Relaxed structures from a DFT study of MoCp(CO)2(NO) adsorbed on Mo(110) precovered with 4.6 NH per nm²

They can include metastable forms and reference structures, such as a clean host or a free molecule. Learned potentials proposed many of the starting structures, and made any amorphous part.

A slab (C7H13Mo101N9O3), relaxed in rev-vdW-DF2 with the first 50 atoms held:
133
Lattice="13.6343 0 0 -4.5448 12.8545 0 0 0 27.5" pbc="T T F"
Mo 0 0 6
Mo 2.727 0 6
Mo 5.454 0 6
Mo 8.181 0 6
Mo 10.907 0 6
Mo -0.909 2.571 6
Mo 1.818 2.571 6
Mo 4.545 2.571 6
Mo 7.272 2.571 6
Mo 9.998 2.571 6
Mo -1.818 5.142 6
Mo 0.909 5.142 6
Mo 3.636 5.142 6
Mo 6.363 5.142 6
Mo 9.089 5.142 6
Mo -2.727 7.713 6
Mo 0 7.713 6
Mo 2.727 7.713 6
Mo 5.454 7.713 6
Mo 8.181 7.713 6
Mo -3.636 10.284 6
Mo -0.909 10.284 6
Mo 1.818 10.284 6
Mo 4.545 10.284 6
Mo 7.272 10.284 6
Mo 0.909 1.286 8.226
Mo 3.636 1.286 8.226
Mo 6.363 1.286 8.226
Mo 9.089 1.286 8.226
Mo 11.816 1.286 8.226
Mo 0 3.856 8.226
Mo 2.727 3.856 8.226
Mo 5.454 3.856 8.226
Mo 8.181 3.856 8.226
Mo 10.907 3.856 8.226
Mo -0.909 6.427 8.226
Mo 1.818 6.427 8.226
Mo 4.545 6.427 8.226
Mo 7.272 6.427 8.226
Mo 9.999 6.427 8.226
Mo -1.818 8.998 8.226
Mo 0.909 8.998 8.226
Mo 3.636 8.998 8.226
Mo 6.363 8.998 8.226
Mo 9.089 8.998 8.226
Mo -2.727 11.569 8.226
Mo 0 11.569 8.226
Mo 2.727 11.569 8.226
Mo 5.454 11.569 8.226
Mo 8.181 11.569 8.226
Mo 5.475 0.02 10.41
Mo 10.01 2.547 10.434
Mo -0.895 2.586 10.429
Mo 4.545 2.555 10.43
Mo 7.293 2.584 10.424
Mo 0.922 5.123 10.435
Mo 0.006 7.721 10.448
Mo 5.444 7.687 10.425
Mo 8.194 7.722 10.437
Mo -0.934 10.261 10.395
Mo 7.267 10.305 10.447
Mo 0.045 0.016 10.452
Mo 10.943 0.002 10.461
Mo 1.849 2.54 10.476
Mo 3.643 5.121 10.512
Mo 6.378 5.143 10.458
Mo 9.092 5.109 10.452
Mo 11.811 5.136 10.468
Mo 2.722 7.692 10.489
Mo 10.885 7.687 10.467
Mo 1.856 10.256 10.488
Mo 4.557 10.266 10.473
Mo 10.001 10.266 10.461
Mo -1.799 12.83 10.462
Mo 3.678 12.819 10.493
Mo 0.061 11.519 12.523
Mo 6.459 1.24 12.589
Mo 0.86 1.349 12.644
Mo 9.147 1.329 12.603
Mo 0.06 3.825 12.589
Mo 8.237 3.83 12.592
Mo 10.893 3.831 12.641
Mo -0.823 6.325 12.6
Mo 7.34 6.39 12.633
Mo 6.362 8.823 12.608
Mo -1.858 8.959 12.637
Mo 9.021 9.045 12.63
Mo 8.301 11.573 12.617
Mo 11.832 1.241 12.655
Mo 5.521 3.647 12.658
Mo 2.727 3.912 12.702
Mo 4.659 6.36 12.705
Mo 10.023 6.45 12.72
Mo 1.809 6.505 12.729
Mo 0.81 8.982 12.704
Mo 3.671 8.97 12.744
Mo 2.762 11.586 12.705
Mo 3.732 1.296 12.815
Mo 5.517 11.454 12.765
Mo -2.679 11.593 12.769
N 7.157 10.322 13.828
N 10.416 0.361 13.92
N 2.114 0.48 13.93
O 4.044 2.986 13.943
N 6.154 5.244 13.864
N 11.46 5.38 13.889
N 3.173 5.542 13.915
N 10.317 8.104 13.911
N 2.181 8.162 13.975
N 4.026 10.627 14.006
C 5.213 0.062 14.083
C -1.089 10.541 14.122
O 6.523 0.131 14.419
O -0.701 9.279 14.417
H 10.435 0.374 14.946
H 6.171 5.192 14.889
H 11.573 5.305 14.906
H 3.306 5.398 14.922
H 10.491 8.113 14.923
H 7.217 10.264 14.852
H 2.194 8.125 15.001
H 3.979 10.643 15.032
Mo -1.055 12.35 14.979
H 5.218 1.146 16.849
C 4.447 0.384 16.936
H 1.09 11.337 16.875
C 3.043 0.611 17.01
H 2.55 1.58 16.973
H -1.309 10.112 17.024
C -1.142 11.186 17.023
C 0.124 11.829 16.959
H -3.225 12.03 17.092
C -2.151 12.197 17.062

A slab (C7H13Mo101N9O3), relaxed in rev-vdW-DF2 with the first 50 atoms held:
133
Lattice="13.6343 0 0 -4.5448 12.8545 0 0 0 27.5" pbc="T T F"
Mo 0 0 6
Mo 2.727 0 6
Mo 5.454 0 6
Mo 8.181 0 6
Mo 10.907 0 6
Mo -0.909 2.571 6
Mo 1.818 2.571 6
Mo 4.545 2.571 6
Mo 7.272 2.571 6
Mo 9.998 2.571 6
Mo -1.818 5.142 6
Mo 0.909 5.142 6
Mo 3.636 5.142 6
Mo 6.363 5.142 6
Mo 9.089 5.142 6
Mo -2.727 7.713 6
Mo 0 7.713 6
Mo 2.727 7.713 6
Mo 5.454 7.713 6
Mo 8.181 7.713 6
Mo -3.636 10.284 6
Mo -0.909 10.284 6
Mo 1.818 10.284 6
Mo 4.545 10.284 6
Mo 7.272 10.284 6
Mo 0.909 1.286 8.226
Mo 3.636 1.286 8.226
Mo 6.363 1.286 8.226
Mo 9.089 1.286 8.226
Mo 11.816 1.286 8.226
Mo 0 3.856 8.226
Mo 2.727 3.856 8.226
Mo 5.454 3.856 8.226
Mo 8.181 3.856 8.226
Mo 10.907 3.856 8.226
Mo -0.909 6.427 8.226
Mo 1.818 6.427 8.226
Mo 4.545 6.427 8.226
Mo 7.272 6.427 8.226
Mo 9.999 6.427 8.226
Mo -1.818 8.998 8.226
Mo 0.909 8.998 8.226
Mo 3.636 8.998 8.226
Mo 6.363 8.998 8.226
Mo 9.089 8.998 8.226
Mo -2.727 11.569 8.226
Mo 0 11.569 8.226
Mo 2.727 11.569 8.226
Mo 5.454 11.569 8.226
Mo 8.181 11.569 8.226
Mo 0.041 0.011 10.442
Mo 5.488 0.025 10.427
Mo -0.899 2.582 10.439
Mo 4.548 2.564 10.442
Mo 7.295 2.599 10.426
Mo 0.924 5.148 10.431
Mo -0.023 7.717 10.427
Mo 5.456 7.694 10.394
Mo 8.155 7.733 10.447
Mo -0.922 10.241 10.417
Mo 7.253 10.3 10.439
Mo 1.859 2.548 10.469
Mo 10.028 2.549 10.451
Mo 3.653 5.124 10.493
Mo 6.37 5.147 10.471
Mo 9.075 5.123 10.454
Mo 11.806 5.13 10.487
Mo 2.715 7.712 10.48
Mo 10.866 7.688 10.468
Mo 1.837 10.274 10.491
Mo 4.536 10.263 10.467
Mo 9.999 10.262 10.465
Mo -1.786 12.826 10.485
Mo 3.667 12.849 10.457
Mo 6.375 12.828 10.451
Mo 0.054 11.508 12.531
Mo 6.466 1.245 12.581
Mo 0.93 1.298 12.608
Mo 9.122 1.33 12.58
Mo 0.045 3.749 12.635
Mo 8.231 3.835 12.602
Mo -0.874 6.309 12.614
Mo 1.697 6.45 12.617
Mo 7.216 6.399 12.637
Mo -1.859 8.947 12.648
Mo 6.286 8.892 12.639
Mo 3.674 8.966 12.608
Mo 8.976 9.079 12.63
Mo 8.331 11.605 12.61
Mo 11.86 1.255 12.694
Mo 5.513 3.694 12.693
Mo 2.717 3.882 12.692
Mo 10.889 3.903 12.722
Mo 4.476 6.453 12.671
Mo 9.956 6.518 12.699
Mo 2.821 11.555 12.741
Mo 5.54 11.567 12.704
Mo 3.766 1.293 12.838
Mo 0.851 8.881 12.792
Mo -2.662 11.579 12.775
N 7.165 10.372 13.812
N 10.386 0.382 13.926
N 2.146 0.458 13.942
N 12.27 2.906 13.938
N 6.817 4.8 13.903
N 3.069 5.587 13.895
N 11.303 5.551 13.915
N 10.278 8.17 13.909
N 2.319 9.864 13.914
O 4.037 3.007 13.967
C 5.217 0.057 14.091
C -1.061 10.524 14.139
O 6.545 0.094 14.383
O -0.679 9.255 14.424
H 7.208 10.35 14.838
H 6.783 4.811 14.928
H 3.164 5.443 14.907
H 11.452 5.514 14.93
H 10.446 8.155 14.922
H 2.252 9.963 14.933
H 10.396 0.389 14.953
H 12.352 2.89 14.961
Mo -1.035 12.329 14.999
H 3.905 1.785 16.914
H 1.28 12.738 16.916
C 2.475 0.06 17.048
H 1.505 0.549 17.021
C 3.739 0.713 16.989
H 0.06 10.32 17.01
C -0.427 11.291 17.032
C 0.21 12.559 16.984
H -2.605 10.736 17.084
C -1.841 11.51 17.061

A slab (C7H13Mo101N9O3), relaxed in rev-vdW-DF2 with the first 50 atoms held:
133
Lattice="13.6343 0 0 -4.5448 12.8545 0 0 0 27.5" pbc="T T F"
Mo 0 0 6
Mo 2.727 0 6
Mo 5.454 0 6
Mo 8.181 0 6
Mo 10.907 0 6
Mo -0.909 2.571 6
Mo 1.818 2.571 6
Mo 4.545 2.571 6
Mo 7.272 2.571 6
Mo 9.998 2.571 6
Mo -1.818 5.142 6
Mo 0.909 5.142 6
Mo 3.636 5.142 6
Mo 6.363 5.142 6
Mo 9.089 5.142 6
Mo -2.727 7.713 6
Mo 0 7.713 6
Mo 2.727 7.713 6
Mo 5.454 7.713 6
Mo 8.181 7.713 6
Mo -3.636 10.284 6
Mo -0.909 10.284 6
Mo 1.818 10.284 6
Mo 4.545 10.284 6
Mo 7.272 10.284 6
Mo 0.909 1.286 8.226
Mo 3.636 1.286 8.226
Mo 6.363 1.286 8.226
Mo 9.089 1.286 8.226
Mo 11.816 1.286 8.226
Mo 0 3.856 8.226
Mo 2.727 3.856 8.226
Mo 5.454 3.856 8.226
Mo 8.181 3.856 8.226
Mo 10.907 3.856 8.226
Mo -0.909 6.427 8.226
Mo 1.818 6.427 8.226
Mo 4.545 6.427 8.226
Mo 7.272 6.427 8.226
Mo 9.999 6.427 8.226
Mo -1.818 8.998 8.226
Mo 0.909 8.998 8.226
Mo 3.636 8.998 8.226
Mo 6.363 8.998 8.226
Mo 9.089 8.998 8.226
Mo -2.727 11.569 8.226
Mo 0 11.569 8.226
Mo 2.727 11.569 8.226
Mo 5.454 11.569 8.226
Mo 8.181 11.569 8.226
Mo 5.458 0.008 10.44
Mo 10.88 0.025 10.43
Mo 6.388 5.146 10.405
Mo -1.812 5.159 10.405
Mo -3.613 10.281 10.434
Mo 1.819 10.3 10.438
Mo -1.827 12.821 10.414
Mo 3.621 12.844 10.441
Mo 13.602 0.01 10.47
Mo -0.915 2.589 10.491
Mo 1.812 2.553 10.463
Mo 4.528 2.557 10.45
Mo 7.273 2.569 10.482
Mo 9.999 2.563 10.463
Mo 0.922 5.144 10.469
Mo 3.651 5.133 10.488
Mo 9.094 5.138 10.475
Mo -0.008 7.722 10.467
Mo 2.714 7.707 10.457
Mo 5.478 7.723 10.457
Mo 8.197 7.721 10.458
Mo 10.903 7.7 10.453
Mo -0.904 10.274 10.484
Mo 4.542 10.283 10.471
Mo 7.272 10.298 10.485
Mo 3.589 1.23 12.603
Mo 0.96 1.257 12.617
Mo 6.316 1.281 12.639
Mo -0.009 3.846 12.635
Mo 5.639 3.888 12.638
Mo 10.889 3.99 12.627
Mo 4.568 6.394 12.622
Mo 10.072 6.416 12.619
Mo 3.619 9.023 12.629
Mo 9.112 9.008 12.643
Mo -2.782 11.602 12.611
Mo 2.615 11.625 12.584
Mo 8.159 11.579 12.562
Mo 9.019 1.225 12.651
Mo 11.752 1.306 12.716
Mo 2.816 3.824 12.701
Mo 8.186 3.865 12.651
Mo -0.934 6.402 12.654
Mo 1.804 6.42 12.655
Mo 7.253 6.381 12.652
Mo -1.903 9.005 12.694
Mo 1.008 8.981 12.662
Mo 6.375 8.977 12.664
Mo -0.003 11.517 12.66
Mo 5.46 11.607 12.652
N 10.197 2.452 13.843
N 4.535 2.605 13.817
N -0.384 2.202 13.88
N 3.171 5.505 13.905
N 0.393 7.434 13.905
N 7.797 7.972 13.89
N 5.002 9.984 13.884
N -1.44 10.647 13.906
H 4.573 2.587 14.844
H -0.447 2.315 14.899
H 10.14 2.497 14.868
H 3.266 5.449 14.93
H 0.319 7.426 14.928
H 7.891 7.925 14.911
H 4.901 10.053 14.904
H -1.42 10.633 14.931
H 5.309 7.081 15.549
H 2.876 8.217 15.544
C 4.8 7.492 16.424
C 3.514 8.095 16.422
O 0.674 5.205 16.511
O 4.819 3.483 16.934
C 1.686 5.53 16.976
C 4.264 4.454 17.247
Mo 3.39 6.142 17.794
C 5.307 7.528 17.763
C 3.214 8.515 17.754
H 6.277 7.162 18.09
H 2.315 9.035 18.074
C 4.323 8.159 18.579
N 2.905 5.429 19.404
H 4.406 8.344 19.648
O 2.618 5.028 20.474

A slab (C7H13Mo101N9O3), relaxed in rev-vdW-DF2 with the first 50 atoms held:
133
Lattice="13.6343 0 0 -4.5448 12.8545 0 0 0 27.5" pbc="T T F"
Mo 0 0 6
Mo 2.727 0 6
Mo 5.454 0 6
Mo 8.181 0 6
Mo 10.907 0 6
Mo -0.909 2.571 6
Mo 1.818 2.571 6
Mo 4.545 2.571 6
Mo 7.272 2.571 6
Mo 9.998 2.571 6
Mo -1.818 5.142 6
Mo 0.909 5.142 6
Mo 3.636 5.142 6
Mo 6.363 5.142 6
Mo 9.089 5.142 6
Mo -2.727 7.713 6
Mo 0 7.713 6
Mo 2.727 7.713 6
Mo 5.454 7.713 6
Mo 8.181 7.713 6
Mo -3.636 10.284 6
Mo -0.909 10.284 6
Mo 1.818 10.284 6
Mo 4.545 10.284 6
Mo 7.272 10.284 6
Mo 0.909 1.286 8.226
Mo 3.636 1.286 8.226
Mo 6.363 1.286 8.226
Mo 9.089 1.286 8.226
Mo 11.816 1.286 8.226
Mo 0 3.856 8.226
Mo 2.727 3.856 8.226
Mo 5.454 3.856 8.226
Mo 8.181 3.856 8.226
Mo 10.907 3.856 8.226
Mo -0.909 6.427 8.226
Mo 1.818 6.427 8.226
Mo 4.545 6.427 8.226
Mo 7.272 6.427 8.226
Mo 9.999 6.427 8.226
Mo -1.818 8.998 8.226
Mo 0.909 8.998 8.226
Mo 3.636 8.998 8.226
Mo 6.363 8.998 8.226
Mo 9.089 8.998 8.226
Mo -2.727 11.569 8.226
Mo 0 11.569 8.226
Mo 2.727 11.569 8.226
Mo 5.454 11.569 8.226
Mo 8.181 11.569 8.226
Mo -0.004 0.012 10.418
Mo 5.497 0.011 10.416
Mo 9.995 2.541 10.433
Mo 4.525 2.583 10.407
Mo 7.277 2.595 10.412
Mo 5.468 7.691 10.4
Mo -0.01 7.751 10.405
Mo -0.911 10.256 10.407
Mo 7.249 10.285 10.447
Mo 9.993 10.266 10.446
Mo -0.877 2.566 10.489
Mo 1.824 2.568 10.534
Mo -1.813 5.134 10.466
Mo 0.939 5.147 10.479
Mo 3.635 5.147 10.486
Mo 9.085 5.118 10.45
Mo 6.359 5.158 10.455
Mo 2.726 7.724 10.492
Mo 8.196 7.708 10.454
Mo 10.888 7.682 10.476
Mo 1.838 10.281 10.499
Mo 4.535 10.263 10.472
Mo -1.809 12.835 10.458
Mo 3.643 12.849 10.46
Mo 6.349 12.832 10.454
Mo -0.003 11.567 12.54
Mo 3.757 1.283 12.603
Mo 6.402 1.303 12.605
Mo 9.094 1.362 12.589
Mo 5.513 3.76 12.568
Mo 8.225 3.873 12.606
Mo 10.764 3.862 12.612
Mo -0.808 6.448 12.592
Mo 1.751 6.452 12.606
Mo 7.308 6.452 12.634
Mo 3.722 8.972 12.6
Mo 6.341 8.951 12.643
Mo 9.055 8.985 12.606
Mo -2.801 11.532 12.625
Mo 8.258 11.549 12.61
Mo 11.849 1.254 12.706
Mo -0.117 3.863 12.725
Mo 4.546 6.397 12.717
Mo 10.053 6.425 12.74
Mo -1.811 9.008 12.685
Mo 2.795 11.575 12.747
Mo 5.477 11.621 12.718
Mo 0.948 1.224 12.811
Mo 0.884 8.974 12.774
Mo 2.694 3.831 12.859
N -1.774 5.114 13.846
N 6.052 5.321 13.844
N 10.356 0.441 13.938
N 3.077 5.593 13.935
N 10.365 8.097 13.924
N 2.368 9.865 13.92
N 6.948 10.522 13.869
N -0.443 2.213 13.988
C 5.144 0.097 14.086
N 2.4 1.737 14.148
C -1.362 10.819 14.055
O 6.444 0.114 14.425
O -0.749 9.65 14.44
O 2.526 3.001 14.743
H -1.775 5.114 14.873
H 6.125 5.248 14.866
H 10.464 8.15 14.945
H 2.305 9.945 14.941
H 7.055 10.458 14.887
Mo -1.247 12.766 14.885
H 10.359 0.414 14.964
H -0.475 2.311 15.01
H 3.101 5.496 14.957
H 0.867 11.69 16.736
H -1.487 10.373 16.758
C -1.363 11.449 16.83
C -0.12 12.14 16.813
C 4.153 0.689 16.896
H 4.895 1.484 16.88
H -3.475 12.209 16.919
C -2.409 12.418 16.916
C 2.742 0.854 16.962
H 2.221 1.809 16.967
